First-principles data

Cs2 Se3 Te1 [No. 198] by r²SCAN+rVV10 -> net magnetic moment μ 0.00 μ_B/atom